Calculated properties

| Compound | Space group | System | Functional | Remark | Result |
|---|---|---|---|---|---|
| gaseous CHF2CN | - | name: difluoroacetonitrile | CCSD(T)//ωB97X-D3(BJ) | not checked against measurements; the ion is at best metastable | anion vertical detachment energy (the anion is much stretched) 2.33 eV |
| amorphous ternary oxide containing indium and zinc in a mole ratio of 1 to 1 | - | O atom (bonded to 1 In and 3 Zn; 3.46 Å from the defect) at an O vacancy (charge +2; the missing O was bonded to 3 In and 1 Zn; nearest metals Zn at 2.1 Å, In at 2.4 Å, In at 2.6 Å, In at 2.7 Å and Zn at 2.8 Å) | r2SCAN meta-GGA | not checked against measurements; a learned potential made the glass; without the cell's charged background, about 0.2 eV higher per unit of positive charge; with the core hole its sign may differ | initial-state O 1s binding-energy shift (relative to its element's mean in the defect-free film) -0.23 eV; initial-state O 1s binding-energy shift (relative to the same atom without the defect) 0.01 eV |
| intermediate minimum on the potential energy surface for the gas-phase ligand exchange WO2Cl2 + AlH3 → WH(O)2Cl + AlH2Cl | - | S = 0, new bonds formed and old bonds not yet broken | ωB97X-D3(BJ) | - | Al-Cl distance (bond that the reaction forms) 2.25 Å; Al-Cl Mayer bond order (bond that the reaction forms) 0.71 |
| the gas-phase ion-pair formation e⁻ + LuBr3 → LuBr2⁺ + Br⁻ + e⁻ | - | - | B2GP-PLYP-D3(BJ)//ωB97X-D3(BJ) | not checked against measurements | thermochemical threshold energy at 0 K 8.22 eV |
| gaseous Ru(Me-amd) | - | name: (N,N'-dimethylacetamidinato)ruthenium | B2GP-PLYP-D3(BJ)//ωB97X-D3(BJ) | not checked against measurements; a ground state's spin is unsure | adiabatic ionization energy 5.71 eV; vertical electron affinity 0.43 eV; adiabatic electron affinity 0.54 eV |
| amorphous SiO2 with 4.1 OH per nm² | - | reaction O-H* + HfCp(NMe2)3 → O-Hf(C5H5)(NMe2)2* + HNMe2 (HfCp(NMe2)3 = (cyclopentadienyl)tris(dimethylamido)hafnium) at a full inhibitor layer of benzotriazole (bound by benzotriazole + OH* → C6H4N3* + H2O; 2.1 per nm²), 1.45 nm² cell | rev-vdW-DF2//r²SCAN+rVV10 | not checked against measurements; one patch of a glass that a learned potential made; the slab has a lower form | reaction energy (from the separated reactants to the adsorbed products) -1.49 eV; reaction energy (from the separated reactants to the separated products) -1.19 eV |
| Rh(111) with adsorbed SiHF3 | - | - | RPBE//rev-vdW-DF2 | the same calculation in rev-vdW-DF2 missed its lab check; some starts fell apart, so it may be short-lived | adsorption energy (negative if bound) 0.14 eV; formation energy (against HF(g), SiH4(g) and H2(g)) -3.38 eV |
| gas-phase reaction MoOF4 + Si(OH)(OSiH3)3 → Mo(OSi(OSiH3)3)(OH)F4 | - | second reactant: a molecular model of a lone silanol; surface modeled: silica | ωB97M-V//ωB97X-D3(BJ) | not checked against measurements | reaction enthalpy at 298 K 15.7 kJ/mol; Gibbs energy of reaction at 100 °C and 1 bar 91.6 kJ/mol; Gibbs energy of reaction at 200 °C and 1 bar 112.1 kJ/mol; Gibbs energy of reaction at 300 °C and 1 bar 132.3 kJ/mol; Gibbs energy of reaction at 400 °C and 1 bar 152.4 kJ/mol |
| Mo3Si | Pm-3n | B on Si's site | LAK + defect scattering theory | not checked against measurements | residual resistivity in the dilute limit 1.53 μΩ cm per at.% |
| gaseous SbH2(OiPr) | - | - | PBE0-D3(BJ) | - | Sb-H distance (centre to ligand) 1.724 Å; Sb-O distance (centre to ligand) 1.957 Å; intrinsic atomic orbital charge on the central Sb 0.72 e; Bader charge on the central Sb 1.32 e |
| *AlH3 → *AlH2 + *H on the Al/Co-terminated CoAl(110) facet | - | - | optB88-vdW//rev-vdW-DF2 | the same calculation in rev-vdW-DF2 missed its lab check | activation barrier from the adsorbed reactant 0.02 eV; energy of the transition state relative to the gas-phase reactant -3.41 eV |
| H⁻ production by DEA to gas-phase MgHCl with MgCl as the neutral fragment | - | - | ωB97M-V//ωB97X-D3(BJ) | not checked against measurements | thermochemical threshold energy at 0 K 2.28 eV |
| AlH(CH3)2···O pre-reaction complex for gas-phase abstraction leading to Al(CH3)2 + OH | - | 2S+1 = 3 | ωB97M-V//ωB97X-D3(BJ) | not checked against measurements | enthalpy at 298 K relative to the separated reactants -156.1 kJ/mol |
| clean TiN(100) slab | - | surface Ti atom (bonded to 5 N, and to O of the adsorbate; level with the adsorbate-free surface's top heavy atom; one of 2 alike) beside reacted EtCOOH (split into C3H5O2 (on Ti) and H (on Ti)), surface concentration Γ = 0.86 nm⁻² | PBEsol ΔSCF on r²SCAN+rVV10 geometries | its lab check passed, but had no case like this; other products may be lower | core-level Ti 2p3/2 binding-energy shift (relative to the substrate's own line) 0.33 eV |
| a-InGaZnO (In:Ga:Zn = 5:1:6) | - | In atom (bonded to 5 O; 3.79 Å from the defect) at interstitial H (charge +1; as a hydroxyl; nearest metals Zn at 2.6 Å, Ga at 2.7 Å, Zn at 2.8 Å, Zn at 2.8 Å and In at 2.9 Å) | HSE06 on r²SCAN geometries | such values missed their lab check, which had only other elements; a learned potential made the glass | quadrupole coupling C_Q of ¹¹⁵In 116 MHz |
| gas-phase reaction RuHI2 → RuI + HI | - | - | CCSD(T)//PBE0-D3(BJ) | not checked against measurements; spin-orbit coupling is treated only roughly; the program warned about an electronic state | reaction enthalpy at 298 K 220.6 kJ/mol |
| wurtzite gallium mononitride | No. 186 | defect pair of a substitutional boron impurity at the gallium site and the gallium vacancy, total magnetic moment 1 μB for q = +2 and 0 μB for q = +1, metastable configuration at q = +1 | r²SCAN + one-dimensional multiphonon theory with HSE06 coupling | the same atoms are lower as another defect; the spin is unsure; may be a broken-symmetry spin state; one charge would lose its carrier to a band; such values missed their lab check badly, and real capture can be far faster | direct multiphonon capture cross-section at 300 K (hole capture at charge +1) 2.1e-20 cm² |
| gas-phase dissociative electron attachment e⁻ + Ga(CH2tBu)Cl2 → Ga(CH2tBu)Cl⁻ + Cl | - | - | PBE0-D3(BJ)//ωB97X-D3(BJ) | not checked against measurements | thermochemical threshold energy at 0 K 2.52 eV |
| hydrogen interstitial defect in amorphous In-Ga-Zn oxide of metal composition In:Ga:Zn = 4:1:1 | - | - | DD-PBE0 | a learned potential made the glass; not checked against measurements; some of its traps are shallow in r2SCAN, and may ionise in a larger cell | standard deviation over sites of the energy as a hydroxyl beside two trapped electrons less that as a hydride (charge -1) 0.44 eV |
| Pca2_1 Hf0.5Zr0.5O2:(Gd,Ti) with 12.5% Gd and 6.25% Ti on the cation sublattice and 3.12% charge-compensating V_O on the O sublattice | - | zero stress, single Hf13Zr13Gd4Ti2O62 SQS, homogeneous polarization switching via Pbcm, O ions crossing the cation planes | DFT-LDA | the same calculation in r2SCAN+rVV10 missed its lab check; the polar phase is strongly distorted; real films switch at far lower fields | intrinsic coercive field from the path's steepest slope (forward) 17.3 MV/cm; intrinsic coercive field from the path's steepest slope (backward) 22.8 MV/cm |
| pristine Mo(110) | - | surface Mo atom (bonded to 10 Mo, and to O of the adsorbate; 0.1 Å above the adsorbate-free surface's top heavy atom) beside the adsorbed product of the step CoCp(CO)2 → Co(C5H5)(CO)* + CO*, surface concentration Γ = 0.89 nm⁻² | r²SCAN ΔSCF on r²SCAN+rVV10 geometries | its lab check passed, but had no case like this; the product may have lower forms | core-level Mo 3d5/2 binding energy (from the Fermi level, calibrated to one measured line) 227.87 eV; core-level Mo 3d5/2 binding-energy shift (relative to the substrate's own line) -0.03 eV; initial-state part of the Mo 3d5/2 shift (relative to the substrate's own line) 0.14 eV; final-state (screening) part of the Mo 3d5/2 shift (relative to the substrate's own line) -0.17 eV |
| gas-phase ion-pair formation e⁻ + GeH3(OiPr) → GeH2(OiPr)⁺ + H⁻ + e⁻ | - | - | B2GP-PLYP-D3(BJ)//ωB97X-D3(BJ) | not checked against measurements | thermochemical threshold energy at 0 K 9.93 eV |
| CaHfO3 with the perovskite structure | - | (001) epitaxial film at a biaxial misfit strain of -3%, P21/m phase, pseudocubic axes chosen so that a ≤ b | DFT-LDA | the same calculation in PBEsol on the r2SCAN+rVV10 structure missed its lab check | optical permittivity along a 4.52; optical permittivity along b 4.42; optical permittivity along c 4.57 |
| the reaction CH2N* → HCN* + H* on Si-terminated hexagonal MoSi2(10-11) | - | - | harmonic transition-state theory on rev-vdW-DF2 | this method missed its lab check on barriers | log10 of the forward rate constant in s⁻¹ (200 °C) 6.2; log10 of the forward rate constant in s⁻¹ (300 °C) 7.4; log10 of the forward rate constant in s⁻¹ (400 °C) 8.3; log10 of the backward rate constant in s⁻¹ (300 °C, per site at unit coverages) 4.9 |